At the r²SCAN level, CrRh₂Pb (I4/mmm) shows an a of 4.167 angstrom, a length of lattice vector c of 7.347 angstrom, a calculated density of 12.11 g/cc, an average distance from each atom to its closest neighbor of 2.777 angstrom, a shortest bond length from Cr to its first coordination sphere of 2.777 angstrom and a largest Cr–ligand distance in the first coordination shell of 2.946 angstrom.

At the SevenNet-0+D3(BJ) (machine-learned potential) level, SO₃ (P2₁/c) (uniaxial [001] strain of +2%, laterally clamped) shows an elastic strain energy of 0.365 meV/atom and a tension-positive uniaxial stress of 0.473 GPa.

At the PBEsol level, CoPd₂Zn (P4mm) (+1.5% (001) biaxial strain, out-of-plane dimension fixed) shows a near-Fermi-level density of states (DOS, window half-width ≈ 0.2 eV) of 0.812 states/eV per atom, an average Fermi velocity of 3.007 10⁵ m/s, a spin polarisation near the Fermi level of -52.81 %, a largest local spin magnetic moment μ_spin of 1.636 μ_B, a magneto-crystalline anisotropy energy per atom (positive values indicate an easy axis) of 0.107 meV/atom and a K_u of 1.266 MJ/m³.

According to MACE-MPA-0 (machine-learned potential), Mn₅Au₇ (C2/m) has an isotropic shear modulus μ (Hill approximation) of 35.19 GPa, a VRH Young's modulus of 95.44 GPa, a ν_H of 0.356, a longitudinal acoustic velocity (polycrystalline average) of 3.409 km/s, a transverse acoustic velocity v_T in polycrystalline form of 1.611 km/s and a Debye temperature (elastic) of 210.4 K.

According to LDA, V₅CoGe₂ (P4̄m2) has a near-Fermi-level density of states (DOS, window half-width ≈ 0.2 eV) of 0.809 states/eV per atom.

At the mBEEF level, TlInCl₆ (C2) (under biaxial strain of -3.6% in the (001) plane) (remark: doubtful) shows a directionally averaged hole effective mass (harmonic mean) of 2.898 m0.

According to PET-OMat-S (machine-learned potential), Ta₂W₃Nb₂ (R3̄m) has a lowest q = 0 optical phonon frequency ν_opt (minus sign if imaginary) of 110.9 cm^-1.

According to HSE06, BeCu2SiS4 (Ama2) has a calculated density of 3.591 g/cc, an average distance from each atom to its closest neighbor of 2.157 angstrom, an a of 7.351 angstrom, a unit-cell parameter b of 7.356 angstrom and a length of lattice vector c of 10.00 angstrom.

At the HSE12s level, PuIr₃B₂ (P6/mmm) (under biaxial strain of +1.6% in the (0001) plane) shows a near-Fermi-level density of states (DOS, window half-width ≈ 0.2 eV) of 0.281 states/eV per atom, a spin polarisation near the Fermi level of 36.64 %, a largest local spin magnetic moment μ_spin of 5.064 μ_B, an elastic strain energy of 11.67 meV/atom and a ⟨σ_∥⟩ (tension positive) of 8.471 GPa.

At the MS0 level, Sc₂HfPd (P4/mmm) shows a heat of formation of -0.44 eV atom⁻¹.

At the mTASK level, Mn₆ZnSnN₂ (P4/mmm) shows a calculated VBM–CBM gap of 0.00 eV.

At the PBEsol+D3(BJ) level, BaCdO2 (P4/nmm) shows a heat of formation of -1.86 eV atom⁻¹.

According to PET-OMat-S (machine-learned potential), Pt5Sn2 (P4/mmm) (+1% uniaxial strain along [110]) has a V/N of 18.1 Å^3/atom.

According to HSE06, ErPSe₄ (I4₁/amd) has a largest local spin magnetic moment μ_spin of 2.999 μ_B.

At the r²SCAN level, rock-salt NbC (Fm-3m) (remark: doubtful; without LO-TO splitting) shows a highest Γ-point phonon frequency of 511 cm^-1. When NbC (Fm-3m) is measured, the zone-centre TO phonon is 17 THz (zone-centre optical mode, TO and LO not distinguished).

At the PBEsol level, Rb5AgO2S (P4/mmm) shows a calculated lowest direct bandgap of 1.424 eV.

According to PET-OMAD-S (machine-learned potential), La₂Cu₂PbSn (P6̄m2) has a heat of formation of -0.53 eV atom⁻¹.

At the r²SCAN level, BaMg₂LaFe (P4/mmm) (+2% (001) biaxial strain, out-of-plane dimension fixed) shows a near-Fermi-level density of states (DOS, window half-width ≈ 0.2 eV) of 0.858 states/eV per atom, an elastic strain energy of 4.541 meV/atom and a ⟨σ_∥⟩ (tension positive) of 1.317 GPa.

According to r²SCAN, Mn₂Fe₅Zn (I4/mmm) (remark: doubtful: it relaxed to a cell whose proportions differ from the given one's by over 8%; without LO-TO splitting) has a highest Γ-point phonon frequency of 297 cm^-1.

According to PET-OMat-S (machine-learned potential), Rb₄ZnCdGeSn (Cm) (Cm configuration, 67% heteroatomic pairs) has a configurational energy relative to the ordered Cm structure containing 100% unlike pairs of 1.263 meV/atom.

At the r²SCAN level, Ti₃Ni₂In₃ (P6̄2m) shows a calculated density of 7.500 g/cc, an average distance from each atom to its closest neighbor of 2.677 angstrom, an a of 7.116 angstrom, a length of lattice vector c of 3.057 angstrom and a Ni-site bond length averaged over the 11 nearest neighbours of 2.741 angstrom.

At the SCAN level, Sc₃O (P6₃22) shows a calculated VBM–CBM gap of 0.00 eV.

According to PET-OMat-S (machine-learned potential), MgBe₃Se₄ (P4̄3m) (under biaxial strain of -3% in the (001) plane) has a V/N of 19.0 Å^3/atom.

According to HSE06, TiBi₂RuO₆ (R3) has a V/N of 12.2 Å^3/atom.